Calculations on Hg2As3Br (No. 15) with r2SCAN+rVV10 yield a maximum phonon wavenumber of 274 cm^-1, an average phonon frequency of 125 cm^-1, a Debye temp. (from avg. phonon frequency) of 239 K, a largest frequency gap in the phonon band structure of 27 cm^-1, a zero-point energy of 23.2 meV per atom and a constant-volume specific heat (Cv, 298 K) of 0.203 kJ/(kg K). Calculations on Ca2AsPO7 (No. 8) with r2SCAN yield a powder d_eff of 0.55 pm/V, a maximum second-order NLO coefficient d for co-polarized fundamental and SH waves of 1.34 pm/V and a Miller's ratio of 0.101 pm/V. With r2SCAN+rVV10, we obtain for SrAs (No. 189) a formation energy from the elements of -1.3 eV atom⁻¹. With r2SCAN+rVV10, we obtain for TaFeTe3 (No. 11) (absolute temperature 600 K) an intragrain lattice thermal conductivity along a for a grain size of 100 nm of 0.52 W/(m K), a b-axis κ_ph within one 100 nm crystallite of 2.9 W/(m K) and a c-axis κ_ph within one 100 nm crystallite of 1.6 W/(m K). Calculations on BiVO4 (Pbcn) with r2SCAN yield a square root of the a-axis mean-square displacement of Bi at 298 K of 0.093 angstrom, a b-axis RMS displacement of Bi at 298 K of 0.095 angstrom, a square root of the c-axis mean-square displacement (MSD) of Bi at 298 K of 0.103 angstrom, a square root of the a-axis mean-square displacement of V at 298 K of 0.071 angstrom, a b-axis RMS displacement of V at 298 K of 0.078 angstrom and a square root of the c-axis mean-square displacement (MSD) of V at 298 K of 0.084 angstrom. With r2SCAN, we obtain for RbP4N7 (Pnma) a high-frequency dielectric constant of 3.92, an ε_0 − ε_∞ of 4.24, a refraction index of 1.98, a birefringence of 0.019, an optical reflectivity at photon energies below E_g of 0.108 and an α_e of 16.9 Å³ per formula unit. Calculations on holes in alpha-ZrI2 (No. 11) with r2SCAN + spin-orbit coupling (remark: The undoped crystal's own electrons and holes change the coefficient by 10 μV/K or more up to 10¹⁸ per cm³ at 300 K, up to 10²⁰ at 600 K and up to 10²⁰ at 900 K, and the second set's often at heavier doping and lower temperature too. Those values, of which some even have their sign reversed, hang on the gap, and on giving electrons and holes the same relaxation time. r2SCAN usually makes a gap too narrow. HSE06 gives these bands a gap of 0.64 eV) yield a max. power factor/τ (T = 300 K) of 6.4 ×10¹⁰ W/(m K² s), a max. power factor/τ (T = 600 K) of 13 ×10¹⁰ W/(m K² s) and a max. power factor/τ (T = 900 K) of 23 ×10¹⁰ W/(m K² s). Calculations on FeNb2B2 (No. 127) with PBEsol yield an a-axis resistivity at room temperature of 36 μΩ-cm and a resistivity ρ_c at room temperature of 38 μΩ-cm. With r2SCAN, we obtain for AuBa (No. 62) a ħω_p of 2.9 eV, a Fermi-surface rms of the electron group velocity of 0.40 ×10⁶ m/s, a spin-summed density of states at the Fermi energy of 0.66 per eV per atom, an electron–phonon coupling constant λ of 0.36, a transport e-ph coupling strength (λ_tr) of 0.35 and a phonon energy ħω where cumulative λ_tr(ω) reaches λ_tr/2 of 6.5 meV. Calculations on holes in ZnMgSeS (No. 160) with HSE06 + spin-orbit coupling yield a maximum power factor divided by relaxation time at 600 K with a Seebeck coefficient magnitude of at least 100 μV/K of 16 ×10¹⁰ W/(m K² s). With r2SCAN, we obtain for hexagonal DyO3H3 a strongest IR peak position of 148 cm^-1, an absolute infrared intensity of the most intense band of 1320 km/mol, a summed IR intensity ΣI_IR of 2994 km/mol and a frequency of the highest polar LO mode of 3803 cm^-1. With PBEsol, we obtain for Mn2HfSi2 (No. 139) a room-temperature resistivity of 15 μΩ-cm. Calculations on free carriers (electrons) in Zr7Ca2O16 (No. 148) with HSE06 + spin-orbit coupling yield a S (900 K, doping 1e+18 cm⁻³) of -785 uV/K, a S (900 K, doping 1e+19 cm⁻³) of -586 uV/K, a S (900 K, doping 1e+20 cm⁻³) of -388 uV/K and a S (900 K, doping 1e+21 cm⁻³) of -187 uV/K. With r2SCAN+U, we obtain for UMnO4 (No. 74) (absolute temperature 300 K) a median mean free path Λ of thermal energy carriers of 18 nm, a median group velocity of heat-carrying phonons of 2.6 km/s and a median phonon lifetime (heat-carrying modes) of 6.4 ps. With r2SCAN+rVV10 and r2SCAN, we obtain for Ba4Si2Te5Se3 (No. 1) a hole–LO-phonon Fröhlich coupling α_h of 2.13, a hole polaron binding energy of 34 meV, a m* (hole polaron) of 1.0 mₑ and a mean energy of the longitudinal polar phonons of 15 meV. With r2SCAN + spin-orbit coupling, we obtain for holes in Ta2SrO6 (No. 62) (remark: The holes are so heavy that they may hop rather than move in bands, which the calculation assumes) a S (600 K, doping 1e+18 cm⁻³) of 827 uV/K, a S (600 K, doping 1e+19 cm⁻³) of 629 uV/K, a S (600 K, doping 1e+20 cm⁻³) of 430 uV/K and a S (600 K, doping 1e+21 cm⁻³) of 231 uV/K.